DFT results

vdW-DF-cx run on HfTi5N6 [P4/mmm, #123] finished: volume = 9.8 Å3/atom
PET-OMat-S (machine-learned potential) run on ScGaAl2N4 [Pmm2, #25], under biaxial strain of +1.5% in the (001) plane finished: volume = 12.0 Å3/atom
PBEsol run on Ga2Al3P3As2 [R3m, #160], under biaxial strain of +1% in the (0001) plane (remark: doubtful) finished: static dielectric constant κ = 12.2
PET-OMAD-S (machine-learned potential) run on Zn2Si2P3As [C2] finished: volume = 19.3 Å3/atom
r²SCAN run on TaNb3Ni4Ga4 [P-43m, #215] finished: hole effective mass (harmonic mean over directions) = 0.208 m_e, maximum zone-centre phonon frequency ω_max of the modelled cell = 278.3 cm^-1, mixing energy relative to TaNiGa and NbNiGa in the F-43m structure = -0.174 meV atom⁻¹
r²SCAN run on In2AlNAs2 [I-4m2, #119], under biaxial strain of +0.5% in the (001) plane (remark: without LO-TO splitting) finished: highest optical phonon frequency at Γ = 427 cm^-1
r²SCAN run on NiAlO3 [R-3, #148] finished: crystal density = 5.045 g/cc, mean distance to the closest neighbouring atom = 1.874 angstrom, unit cell dimension a = 4.831 angstrom, lattice parameter c = 13.06 angstrom, mean distance between the nickel site and the 6 closest atoms = 1.954 angstrom
r²SCAN run on TlKF2 [R-3m, #166] finished: hole effective mass (harmonic mean over directions) = 3.256 m_e
r²SCAN run on δ′-dititanium nitride [I41/amd, #141], under biaxial strain of +2% in the (001) plane finished: N(E) within ~0.2 eV of E_F = 0.467 states/eV per atom, elastic strain energy = 13.98 meV atom⁻¹, average in-plane stress (σ_xx + σ_yy)/2 (tensile > 0) = 8.439 GPa
AM05 run on TiAu2 [I4/mmm, #139], under biaxial strain of +2.4% in the (100) plane finished: N(E) within ~0.2 eV of E_F = 0.696 states/eV per atom, average Fermi velocity = 2.195 10⁵ m/s, degree of spin polarisation around E_F = 16.02 %, highest spin moment of any atom = 0.259 μB
r²SCAN run on RaMgPH [P3m1, #156], under biaxial strain of -0.5% in the (0001) plane finished: out-of-plane strain ε_⊥ for the (0001) orientation = 0.436 %
PET-OMat-S (machine-learned potential) run on Ti3W5 [Cmmm] finished: bulk elastic modulus = 203 GPa
AM05 run on Ag10SiGe [Imm2, #44] finished: N(E) within ~0.4 eV of E_F = 0.324 states/eV per atom
r²SCAN run on Ti3Ru2In3 [P-62m, #189] finished: formation energy = -0.41 eV per atom
PBEsol run on HfV2N [P4/nmm, #129], constrained to the HfTa2N lattice (remark: doubtful: two programs disagree under PBEsol) finished: highest spin moment of any atom = 0.470 μB
PBEsol run on Lu3CuAg2O6 [C2/m, #12] finished: CBM effective mass = 0.56 m_e
MACE-MPA-0 (machine-learned potential) run on RbAu2PSe4 [I222, #23] finished: formation energy = -0.38 eV per atom
r²SCAN run on Hf3TiC2N2 [Pmm2, #25], constrained to the Hf3ZrC2N2 lattice finished: mean distance to the closest neighbouring atom = 2.270 angstrom, mean distance between the titanium site and the 6 closest atoms = 2.305 angstrom
MACE-MPA-0 (machine-learned potential) run on Ag2CdGeTeSe3 [Cm] finished: S-wave velocity of the polycrystalline material = 1.456 km/s, Debye temperature from elastic constants = 159.2 K
PBEsol run on Ti2RhPtAl2 [P-6m2, #187] finished: unit cell dimension a = 4.412 angstrom, lattice parameter c = 5.223 angstrom, crystal density = 8.445 g/cc, mean distance to the closest neighbouring atom = 2.543 angstrom
HSE06 run on Li2RaGeSe4 [I-42m, #121], under biaxial strain of -1.6% in the (001) plane (remark: without LO-TO splitting) finished: highest optical phonon frequency at Γ = 308 cm^-1
r²SCAN run on RbNaZn2As2 [P-3m1] finished: CBM effective mass = 0.09 m_e
r²SCAN run on ScGa4N5 [I4/m, #87] finished: formation energy = -0.56 eV per atom
r²SCAN+D3(BJ) run on Sb2BiPTe2Se4 [Cm] finished: mean bond length at the Bi site for 5-fold coordination = 2.925 angstrom, mean bond length at the P site for 5-fold coordination = 2.851 angstrom
HSE12s run on ScGa2AlN4 [Pmm2] finished: calculated bandgap = 3.91 eV
PET-MAD-S 1.6+D3(BJ) (machine-learned potential) run on HgZnSTe [I212121, #24] (remark: without LO-TO splitting) finished: highest optical phonon frequency at Γ = 296 cm^-1
r²SCAN-L run on In4NP3 [R3m, #160] finished: volume = 23.3 Å3/atom
r²SCAN run on Ca2Rh [Fm-3m] finished: N(E) within ~0.2 eV of E_F = 0.782 states/eV per atom, average Fermi velocity = 3.992 10⁵ m/s, Voigt–Reuss–Hill shear modulus = 15.90 GPa, Young's modulus (Voigt–Reuss–Hill average) = 42.46 GPa, single-crystal elastic constant C11 = 95.71 GPa, single-crystal elastic constant C12 = 16.43 GPa
PBEsol run on Na2GeBr4 [Cmmm, #65] finished: volume = 29.2 Å3/atom
PET-OMat-S (machine-learned potential) run on Ga2SSe2 [Imm2] finished: formation energy = -0.61 eV per atom
PBEsol run on YAu2Si2 [I4/mmm, #139], constrained to the YFe2Si2 lattice finished: minimum optical phonon frequency ω_min at the Γ point (imaginary modes negative) = 103.5 cm^-1
DD-r²SCANH run on alpha-cristobalite SiO2 [P41212] finished: calculated bandgap = 10.50 eV; vs expt.: SiO2 (phase not stated): band gap = 9.0 eV (300 K)